1. CaSn (No. 63): DFT (r2SCAN) L* 76, redness (a*) 0.00, yellowness (b*) 5, C* 5
2. SrGa₄Sn₄ (No. 137): DFT (r2SCAN) L* 90, redness (a*) 0.00, yellowness (b*) 0.00, C* 0.00
3. TaS₂ (tantalum(IV) sulfide) (No. 12): r2SCAN+rVV10 L* 73, redness (a*) -4, yellowness (b*) 18, C* 19
4. SrCaPd₂As₂ (No. 164): DFT (r2SCAN) L* 71, redness (a*) -4, yellowness (b*) 5, C* 6
5. ZrCo₂Zn (No. 225): DFT (r2SCAN) L* 77, redness (a*) 2, yellowness (b*) -2, C* 3
6. CaHfBi (No. 129): r2SCAN+rVV10 L* 67, redness (a*) 15, yellowness (b*) -6, C* 16
7. Sc2HfPt9 (P4/mmm): DFT (r2SCAN) L* 81, redness (a*) 0.00, yellowness (b*) -2, C* 2
8. YCu₂S₃ (No. 12): DFT (r2SCAN) L* 54, redness (a*) -4, yellowness (b*) -4, C* 6
9. Au₂InAl (No. 11): DFT (r2SCAN) L* 88, redness (a*) 2, yellowness (b*) -2, C* 3
10. Ca₂In₃Ga₂ (No. 12): DFT (r2SCAN) L* 86, redness (a*) 0.00, yellowness (b*) 2, C* 2
11. AgAu₃Al₂ (No. 12): DFT (r2SCAN) L* 85, redness (a*) 0.00, yellowness (b*) 1, C* 1
12. BaAu3 (R-3m): DFT (r2SCAN) L* 75, redness (a*) 6, yellowness (b*) 7, C* 9
13. Sc₄GeTe₃ (No. 139): DFT (r2SCAN) L* 66, redness (a*) 1, yellowness (b*) -1, C* 1
14. NiPdSe₄ (No. 10): r2SCAN+rVV10 L* 85, redness (a*) -2, yellowness (b*) 2, C* 2
15. PdNTe (No. 14): r2SCAN+rVV10 L* 73, redness (a*) 2, yellowness (b*) 15, C* 15
16. Mg₃Ni₂Si₃ (No. 63): DFT (r2SCAN) L* 77, redness (a*) 5, yellowness (b*) 4, C* 6